Simulation summary

CH3CH(CH3)NH2 adsorbed on the Si-terminated CoSi2(111) surface; detailed balance with unit sticking on optB88-vdW//rev-vdW-DF2 (remark: the same calculation in rev-vdW-DF2 missed its lab check on binding energies); log10 of the desorption rate constant in s⁻¹ (200 °C): 4.5; log10 of the desorption rate constant in s⁻¹ (300 °C): 6.6; log10 of the desorption rate constant in s⁻¹ (400 °C): 8.0
CH3C(CH2)OH/Ir(211) adsorption system; detailed balance with unit sticking on rev-vdW-DF2 (remark: this method missed its lab check on binding energies); log10 of the desorption rate constant in s⁻¹ (200 °C): -3.9; log10 of the desorption rate constant in s⁻¹ (300 °C): -0.1; log10 of the desorption rate constant in s⁻¹ (400 °C): 2.5
HN(CH3)2 adsorbed on Si-terminated MnP-type RhSi(011) (axes b < a < c); detailed balance with unit sticking on RPBE//rev-vdW-DF2 (remark: the same calculation in rev-vdW-DF2 missed its lab check on binding energies); log10 of the desorption rate constant in s⁻¹ (200 °C): 9.4; log10 of the desorption rate constant in s⁻¹ (300 °C): 10.7; log10 of the desorption rate constant in s⁻¹ (400 °C): 11.5
CH3F adsorbed on NiSi(111) exposing both Ni and Si atoms; detailed balance with unit sticking on rev-vdW-DF2 (remark: this method missed its lab check on binding energies); log10 of the desorption rate constant in s⁻¹ (200 °C): 12.0; log10 of the desorption rate constant in s⁻¹ (300 °C): 12.2; log10 of the desorption rate constant in s⁻¹ (400 °C): 12.3
CH3 adsorbed on Si/Ti-terminated Ti5Si3(0001); detailed balance with unit sticking on rev-vdW-DF2 (remark: this method missed its lab check on binding energies; the program warned about an electronic state); log10 of the desorption rate constant in s⁻¹ (200 °C): -16.3; log10 of the desorption rate constant in s⁻¹ (300 °C): -10.5; log10 of the desorption rate constant in s⁻¹ (400 °C): -6.4
PH3 adsorbed on Si-terminated PtSi(011) (axes b < a < c); detailed balance with unit sticking on optB88-vdW//rev-vdW-DF2 (remark: the same calculation in rev-vdW-DF2 missed its lab check on binding energies); log10 of the desorption rate constant in s⁻¹ (200 °C): 8.5; log10 of the desorption rate constant in s⁻¹ (300 °C): 9.7; log10 of the desorption rate constant in s⁻¹ (400 °C): 10.4
cyclo[CH(SiCl3)CHCHCHCH] adsorbed on Si-terminated hexagonal MoSi2(10-11); detailed balance with unit sticking on r2SCAN+rVV10//rev-vdW-DF2 (remark: the same calculation in rev-vdW-DF2 missed its lab check on binding energies); log10 of the desorption rate constant in s⁻¹ (200 °C): 2.9; log10 of the desorption rate constant in s⁻¹ (300 °C): 5.6; log10 of the desorption rate constant in s⁻¹ (400 °C): 7.5
Si2Cl6 adsorbate on the Si termination of TiSi(210) (axis convention b < c < a); detailed balance with unit sticking on optB88-vdW//rev-vdW-DF2 (remark: the same calculation in rev-vdW-DF2 missed its lab check on binding energies); log10 of the desorption rate constant in s⁻¹ (200 °C): 6.2; log10 of the desorption rate constant in s⁻¹ (300 °C): 8.0; log10 of the desorption rate constant in s⁻¹ (400 °C): 9.3
BH2OC(CF3)(CHC(CF3)(O))* on Ru(0001); detailed balance with unit sticking on r2SCAN+rVV10//rev-vdW-DF2 (remark: the same calculation in rev-vdW-DF2 missed its lab check on binding energies); log10 of the desorption rate constant in s⁻¹ (200 °C): -23.3; log10 of the desorption rate constant in s⁻¹ (300 °C): -15.8; log10 of the desorption rate constant in s⁻¹ (400 °C): -10.7
AlFI2 adsorbed on IrAl(110) exposing both Al and Ir atoms; detailed balance with unit sticking on optB88-vdW//rev-vdW-DF2 (remark: the same calculation in rev-vdW-DF2 missed its lab check on binding energies; some starts fell apart, so it may be short-lived); log10 of the desorption rate constant in s⁻¹ (200 °C): -14.8; log10 of the desorption rate constant in s⁻¹ (300 °C): -9.2; log10 of the desorption rate constant in s⁻¹ (400 °C): -5.4
cyclo[CH2CH2CH2CH2CH2CH2CH2CH2] adsorbed on Rh(211); detailed balance with unit sticking on r2SCAN+rVV10//rev-vdW-DF2 (remark: the same calculation in rev-vdW-DF2 missed its lab check on binding energies; the slab's lower magnetic state isn't used); log10 of the desorption rate constant in s⁻¹ (200 °C): 3.1; log10 of the desorption rate constant in s⁻¹ (300 °C): 5.4; log10 of the desorption rate constant in s⁻¹ (400 °C): 7.0
Cu(Me-amd) adsorbed on Cu(111), Me-amd: N,N'-dimethylacetamidinate; detailed balance with unit sticking on r2SCAN+rVV10//rev-vdW-DF2 (remark: the same calculation in rev-vdW-DF2 missed its lab check on binding energies); log10 of the desorption rate constant in s⁻¹ (200 °C): -17.9; log10 of the desorption rate constant in s⁻¹ (300 °C): -11.3; log10 of the desorption rate constant in s⁻¹ (400 °C): -6.8